DFT results

| Formula | Space group | Case | Method | Remark | Result |
|---|---|---|---|---|---|
| rhombohedral C1 Mg1 N2 | R-3m | Se at the Mg position, 12.5% Se | HSE06 | - | calculated largest gap near EF 2.889 eV; calculated energy separation between the highest filled and lowest empty states 2.889 eV |
| orthorhombic Ag1 As1 Ca1 O4 | Cmcm | Si at the As position, 1 in 4 | HISS | doubtful: the moment doesn't fit the electron count, so bands are partly filled on this k-mesh | calculated largest gap near EF 3.165 eV; calculated energy separation between the highest filled and lowest empty states 0.000 eV; total magnetization of the cell 0.750 Bohr magnetons; largest on-site spin moment 0.196 Bohr magnetons |
| HfNb2Si2C5 | Cm | V substituting for Nb (site 1 of 2), 1 in 6 | r²SCAN | - | length of lattice vector a 5.666 angstrom; unit cell dimension b 3.272 angstrom; c-axis length 13.95 angstrom; mean dopant-site bond length (CN = 4) 1.974 angstrom; relative variation of the volume per atom -1.631 % |
| tetragonal magnesium cadmium mercury telluride (MgCd₂HgTe₄) | I-4 | - | HSE06 | - | cell volume per atom 34.9 Å^3/atom |
| trigonal hafnium tin selenide (HfSnSe₄) | P-3m1 | - | r²SCAN+D3(BJ) | - | length of lattice vector a 3.783 angstrom; c-axis length 24.90 angstrom |
| Mo5Si3 | C2/c | Hf substituting for Mo (15-fold site), 1 in 20 | r²SCAN | - | DOS within ~0.4 eV of EF 0.567 states/eV per atom |
| orthorhombic intermetallic Ca₂NiCuSn₄ | Amm2 | (0 1 0) surface plane, 4.4 Å film | BEEF-vdW | doubtful: it includes the strain energy of another functional's geometry | surface energy 0.62 J/m^2 |
| trigonal intermetallic Ti₂W | P-3m1 | - | HSE12s | - | DOS within ~0.4 eV of EF 1.112 states/eV per atom |
| trigonal intermetallic Co₃PtNi₂ | P3m1 | (11-20) surface plane, 3.8 Å film | PBEsol | - | surface energy 2.52 J/m^2 |
| triclinic intermetallic Rh₄Co₆NiRu | P-1 | - | SevenNet-l3i5 (machine-learned potential) | - | Voigt–Reuss–Hill shear modulus 80.55 GPa; Hill-averaged Young's modulus 216.7 GPa; highest phonon frequency at q = 0 for the cell used in the calculation 291.2 cm-1; formation energy referenced to the C2/m phases of Rh₂Co₃Ni and Rh₂Co₃Ru -2.865 meV atom⁻¹; νH 0.345; longitudinal sound speed in the polycrystalline material 5.745 km s⁻¹ |
| RbLi2InCl6 | R-3 | (11-20) surface, 12.7 Å film | r²SCAN | - | surface energy 0.22 J/m^2 |
| orthorhombic intermetallic Mo₄NiCuAl₁₀ | Pmmm | - | r²SCAN | - | DOS within ~0.4 eV of EF 0.422 states/eV per atom |
| cubic intermetallic V₆MnIn | Pm-3 | Cu at the Mn position, 1 in 4 | r²SCAN+rVV10 | - | DOS within ~0.4 eV of EF 1.000 states/eV per atom |
| tetragonal intermetallic Pt₆AuIn | P4/mmm | Ga at the Pt position (next to 4 Au and 8 Pt), 1 in 24 | r²SCAN | - | DOS within ~0.4 eV of EF 0.789 states/eV per atom |
| Sc5GeS5 | C2/m | Cl substituting for S (site 2 of 3), 1 in 20 | LDA | doubtful: it includes the strain energy of another functional's geometry | substitution energy 0.43 eV |
| monoclinic calcium manganese bromide (Ca₂MnBr₆) | C2/m | ultrathin sheet, 1 layer | PBEsol+DMFT | - | largest persistent d-electron local moment in the paramagnet 4.879 Bohr magnetons; largest instantaneous d-electron local moment 4.891 Bohr magnetons |
| rhombohedral intermetallic Rh₂ZnSn₄ | R-3m | - | r²SCAN+SOC | - | DOS within ~0.4 eV of EF 0.408 states/eV per atom |
| trigonal tantalum tungsten molybdenum selenide (Ta₂WMoSe₈) | P3m1 | S at the Se position (site 1 of 8), 1 in 24 | optB88-vdW | doubtful: it includes the strain energy of another functional's geometry | substitution energy -0.78 eV |
| trigonal magnesium yttrium copper phosphide (MgYCuP₂) | P3m1 | (11-20) surface plane, 16.0 Å film | r²SCAN | - | conduction band minimum below the vacuum level 3.20 eV |
| orthorhombic strontium nickel germanide (SrNiGe₂) | Cmmm | (1 0 0) surface plane, 6.2 Å film | r²SCAN | - | DOS within ~0.2 eV of EF 0.504 states/eV per atom |
| cubic Cs₂AgFeCl₆ | - | neutral native Ag interstitial, 40-atom cell | r²SCAN | not the ground state | total magnetization of the cell 19 Bohr magnetons; largest on-site spin moment 3.983 Bohr magnetons |
| monoclinic cobalt aluminum silicide (Co₄Al₅Si) | C2/m | (0 1 0) surface plane, 4.0 Å film | HSE06 | doubtful: it includes the strain energy of another functional's geometry | surface energy 2.00 J/m^2 |
| tetragonal intermetallic VSn₂ | I4/mcm | (1 0 1) surface plane, 10.3 Å film | MS1 | - | DOS within ~0.2 eV of EF 0.595 states/eV per atom |
| hexagonal magnesium scandium copper germanide (Mg₃Sc₃CuGe₂) | P-62m | - | PBEsol | - | formation energy per atom -0.53 eV atom⁻¹ |
| IrNiSn4 | P4/mmm | (101) surface, 10.9 Å film | r²SCAN+rVV10 | - | DOS within ~0.2 eV of EF 0.283 states/eV per atom |
| ScAu5 | - | (010) film, about 8 Å thick | r²SCAN | - | DOS within ~0.2 eV of EF 0.473 states/eV per atom |
| rhombohedral Ba4 S1 Se3 | R-3m | (11-20) surface plane, 6.9 Å film | HISS | - | calculated band gap 2.19 eV |
| hexagonal hafnium niobium nitride (HfNbN₂) | P-6m2 | C at the N position (next to 3 Hf and 3 Nb), 1 in 24 | SOGGA | - | substitution energy 1.64 eV |
| orthorhombic manganese platinum oxide (MnPt₃O₆) | Cmmm | neutral O-site vacancy (3-fold site), 30-atom cell, from the pure elements | r²SCAN | not the ground state | formation energy E_f 2.53 eV |
| cubic N1 P3 Sc4 | Pm-3m | - | PBEsol | - | Voigt–Reuss–Hill shear modulus 77.66 GPa; Hill-averaged Young's modulus 190.1 GPa; highest phonon frequency at q = 0 for the cell used in the calculation 393.2 cm-1; νH 0.224; longitudinal sound speed in the polycrystalline material 7.785 km s⁻¹; aggregate shear-wave velocity VS 4.643 km s⁻¹ |
| monoclinic mercury zinc selenide (HgZnSe₂) | Cm | - | PBEsol | - | bulk modulus B 57 GPa |
| tetragonal hafnium zirconium oxide (HfZrO₄) | I4₁/amd | (1 1 0) surface plane, 7.1 Å film | HSE06 | - | conduction band minimum below the vacuum level 1.42 eV |